Computed values

Within sX-LDA, H (P63/mmc) (at 2 GPa) is found to have a calculated E<sub>g</sub> of 7.6 eV. Experimentally, H2 (solid, P63/mmc) has an optical gap of 10.9 eV (electronic excitation threshold at zero pressure).

tetragonal ordered Zr<sub>0.5</sub>Ti<sub>0.5</sub>CuSi<sub>2</sub> (P4mm) was studied in DFT-PBEsol (remark: without LO-TO splitting), where its highest-frequency Γ mode without LO–TO splitting equals 371 1/cm.

galena (PbS) (Fm-3m) (sheared by +3% between the [110] and [001] axes) was studied in DFT-HSE06, where its calculated E<sub>g</sub> equals 0.6 eV. Experiment gives unstrained PbS (Fm-3m) a band gap of 0.41 eV (bulk).

Within PET-MAD-S 1.6 (machine-learned potential), PdCoO<sub>2</sub> delafossite (biaxial ε<sub>∥</sub> = -1.2%, (0001) plane) is found to have a lowest Γ-point phonon frequency excluding acoustic modes (imaginary reported as negative) of 150.8 1/cm.

Within mBEEF, orthorhombic La<sub>2</sub>Co<sub>3</sub>AgSi<sub>4</sub> (C222) is found to have a density of states within about 0.4 eV of the Fermi energy of 0.489 states/eV per atom, a spin polarization near the Fermi level of 0.50 % and a highest spin moment of any atom of 1.395 Bohr magnetons.

Within LAK, orthorhombic Cu<sub>2</sub>SnTe<sub>3</sub> (Imm2) (biaxial ε<sub>∥</sub> = +0.8%, (001) plane) is found to have a density of states within about 0.2 eV of the Fermi energy of 0.074 states/eV per atom.

monoclinic HfSn<sub>2</sub>PtS<sub>8</sub> (C2/m) (biaxial ε<sub>∥</sub> = -3%, (100) plane) was studied in DFT-PBEsol (remark: without LO-TO splitting), where its highest-frequency Γ mode without LO–TO splitting equals 336 1/cm.

Within DFT-HSE06, triclinic AgZn<sub>3</sub>InTe<sub>5</sub> (P1) is found to have a calculated E<sub>g</sub> of 1.7 eV.

LaNi3Ag2 (Cmmm) was studied in SG4, where its V/N equals 16 A^3/atom.

Within DFT-PBEsol, Nb3CrMo4 (P4/mmm) is found to have a density of states within about 0.2 eV of the Fermi energy of 0.568 states/eV per atom, a VRH shear modulus G of 86.64 GPa, a VRH-averaged elastic modulus E of 231.9 GPa, an elastic constant C<sub>11</sub> of 411.7 GPa, an elastic constant C<sub>12</sub> of 150.9 GPa and an elastic constant C<sub>13</sub> of 156.0 GPa.

tetragonal LaTiPt<sub>2</sub>Zn (I-4m2) was studied in OFR2, where its density of states within about 0.2 eV of the Fermi energy equals 1.051 states/eV per atom.

Within PBEsol+DMFT, hexagonal TiNbWN<sub>3</sub> (P-6) is found to have a maximum long-time d-shell magnetic moment in the paramagnetic phase of 0.010 Bohr magnetons, an instantaneous d-shell moment (maximum over sites) of 1.573 Bohr magnetons and a mass enhancement m*/m of 1.106.

tetragonal IrPt (P4/nmm) was studied in DFT-r2SCAN, where its elastic Debye temperature θ<sub>D</sub> equals 333.3 K.

Within DFT-PBEsol, orthorhombic BaIn<sub>3</sub>Bi (Fmm2) is found to have a density of states within about 0.4 eV of the Fermi energy of 0.462 states/eV per atom.

rhombohedral InAlSe<sub>3</sub> (R3c) was studied in DFT-PBEsol, where its bulk modulus K equals 71 GPa.

Within LC-ωPBE, trigonal Ba<sub>2</sub>CaSe<sub>3</sub> (P-3m1) (using the Ba<sub>2</sub>CaTe<sub>3</sub> cell parameters) is found to have a calculated smallest direct gap of 7.668 eV.